First-principles data

According to HSE06, Tl2BiF5 (Fmm2) has a calculated minimum direct band gap of 4.68 eV.
According to r2SCAN+rVV10, AcAgSb2 (P4/nmm) has a magnetic moment of 0.00 μ_B/atom.
At the r2SCAN+rVV10 level, CuInGeS4 (I-4) shows a wavenumber of the lowest optical phonon at the Γ point of 82 1/cm and a highest optical phonon frequency for q → 0 including the nonanalytic term of 401 1/cm.
At the HSE06 level, BaInGeH (P3m1) shows a magnetic moment of 0.00 μ_B/atom.
At the r²SCAN level, CaHf7As8 (Fm-3m) shows a magnetic moment of 0.00 μ_B/atom.
At the r²SCAN level, NaBaH3 (Pm-3m) shows a formation enthalpy of -0.47 eV per atom.
According to PET-MAD, ScRu3C (Pm-3m) (temperature: 1600) has a linear thermal expansivity α averaged over 300–1600 K in MD with a foundation potential of 8.9 ppm/K and an α_max − α_min among the a, b and c axes (300 K to 1600 K, uMLIP-MD) of 0.0 ppm/K.
At the r²SCAN level, LiMg2Sn (I4/mmm) shows a magnetic moment of 0.00 μ_B/atom.
According to r²SCAN, O3-NaScO2 has a mass density of 3.56 g/cm³, a ΔE vs. competing phases of -195 meV atom⁻¹ and a crystal binding energy relative to isolated atoms of 5.81 eV per atom.
At the r2SCAN+rVV10 level, LaPS4 (Pnnm) shows a dn_avg/dP of 35.91 10⁻³ per GPa, a highest photoelastic stress coefficient of 17.17 per TPa, a max. AOFM for longitudinal acoustic waves of 69.26 10⁻¹⁵ s³/kg and a largest Brillouin scattering figure of merit n⁷p²/ρv of 1482 10⁻⁹ m² s/kg.
According to r²SCAN, PaBi (R-3m) has a max. atomic moment of 1.33 μ_B, a μ0M of 0.00 T, a spin polarization ratio at the Fermi energy (absolute value) of 0.0 % and an energy of the lowest non-ferromagnetic order relative to the ferromagnetic state of -66 meV per magnetic atom.
At the r²SCAN level, La2RuH6 (Fm-3m) shows a mass density of 6.00 g/cm³, a ΔE vs. competing phases of 14 meV atom⁻¹, a crystal binding energy relative to isolated atoms of 3.73 eV per atom and a density of states at the Fermi energy of 0.38 per eV per atom.